Simulation summary

At the r²SCAN+rVV10 level, KSr₂Ni₅Ge₅ (space group P4/mmm) shows a ΔH_f of -0.44 eV atom⁻¹.
At the r²SCAN+rVV10 level, InGeSe (space group R3̄m) shows a ΔH_f of -0.43 eV atom⁻¹.